First-principles data

rhombohedral In6AlAs6Bi (R3m) by r²SCAN -> crystal density 5.626 g/cm^3, mean nearest-neighbour distance 2.642 Å, lattice parameter a 4.333 Å, c-axis length 74.86 Å, average of the 4 shortest interatomic distances from the Bi site 2.796 Å
PMCA Ag2ZnSnS4 (P-42m), P-42m order with 67% unlike pairs by r²SCAN -> crystal density 4.792 g/cm^3, mean nearest-neighbour distance 2.409 Å; vs measured: Ag2ZnSnS4 (pirquitasite, I-4): density 4.822 g/cm³ (X-ray density, natural mineral)
rhombohedral TiTaCo3Ni (R3m) by r²SCAN (remark: doubtful) -> crystal density 10.21 g/cm^3, mean nearest-neighbour distance 2.485 Å, lattice parameter a 4.678 Å, c-axis length 11.96 Å, average of the 6 shortest interatomic distances from the Ni site 2.407 Å
tetragonal YNiSi (I4_1md) by PBEsol -> crystal density 5.523 g/cm^3, mean nearest-neighbour distance 2.496 Å, lattice parameter a 3.958 Å, c-axis length 13.49 Å, average of the 12 shortest interatomic distances from the Y site 3.009 Å
rhombohedral HgMg3S2Te2 (R3m) by PBEsol -> crystal density 4.395 g/cm^3, mean nearest-neighbour distance 2.571 Å, lattice parameter a 4.296 Å, c-axis length 42.05 Å, average of the 4 shortest interatomic distances from the Mg site 2.597 Å
tetragonal GeTe (germanium telluride) (I4/mmm) by r2SCAN+rVV10 -> crystal density 6.260 g/cm^3, mean nearest-neighbour distance 2.779 Å, lattice parameter a 4.197 Å, c-axis length 12.06 Å, average of the 6 shortest interatomic distances from the Ge site 2.959 Å; vs measured: GeTe (R3m): density 6.14 g/cm³
orthorhombic SAsF3 (Pnma) by r2SCAN+D3(BJ) -> crystal density 2.691 g/cm^3, mean nearest-neighbour distance 1.684 Å, lattice parameter a 6.256 Å, b 8.139 Å, c-axis length 7.950 Å, mean distance between the As site and its first-shell neighbors 1.962 Å
trigonal SnSeTe (P-3m1) by r2SCAN+D3(BJ) -> crystal density 6.509 g/cm^3, mean nearest-neighbour distance 2.922 Å, lattice parameter a 3.968 Å, c-axis length 24.34 Å, average of the 6 shortest interatomic distances from the Sn site 2.938 Å
monoclinic CsRbAu6Se4 (Cm) by r²SCAN -> crystal density 9.217 g/cm^3, mean nearest-neighbour distance 2.677 Å, lattice parameter a 17.90 Å, b 3.842 Å, c-axis length 9.294 Å, angle β between the conventional lattice vectors a and c 104.7 deg
triclinic C18H12Br4 (P-1) by r2SCAN+D3(BJ) -> crystal density 2.118 g/cm^3, mean nearest-neighbour distance 1.234 Å, lattice parameter a 7.076 Å, b 7.504 Å, c-axis length 8.941 Å, mean distance between the Br site and its first-shell neighbors 1.900 Å
hexagonal PdSn (P6/mmm) by r²SCAN -> crystal density 9.075 g/cm^3, mean nearest-neighbour distance 2.772 Å, lattice parameter a 5.666 Å, c-axis length 4.445 Å, average of the 10 shortest interatomic distances from the Pd site 2.804 Å
tetragonal MgCdTe2 (P-4m2) by HSE06 -> crystal density 4.718 g/cm^3, mean nearest-neighbour distance 2.812 Å, lattice parameter a 4.610 Å, c-axis length 12.98 Å, average of the 4 shortest interatomic distances from the Te site 2.819 Å
orthorhombic Cd2HfZrN4 (Imma), ordered Imma structure with 62% unlike-atom pairs by r²SCAN -> crystal density 9.035 g/cm^3, mean nearest-neighbour distance 2.266 Å, lattice parameter a 6.568 Å, b 9.380 Å, c-axis length 6.570 Å
orthorhombic Ti3MoIn2 (Cmmm) by r²SCAN -> crystal density 7.296 g/cm^3, mean nearest-neighbour distance 2.745 Å, lattice parameter a 4.644 Å, b 13.61 Å, c-axis length 3.380 Å, average of the 14 shortest interatomic distances from the In site 3.065 Å
monoclinic Ga2Al2NSb3 (C2) by r²SCAN -> crystal density 5.145 g/cm^3, mean nearest-neighbour distance 2.228 Å, lattice parameter a 12.55 Å, b 5.749 Å, c-axis length 5.761 Å, angle β between the conventional lattice vectors a and c 117.2 deg
MgHg3S4 (R3m) by HSE06 -> crystal density 6.218 g/cm^3, mean nearest-neighbour distance 2.522 Å, lattice parameter a 4.151 Å, c-axis length 40.50 Å, average of the 4 shortest interatomic distances from the Hg site 2.559 Å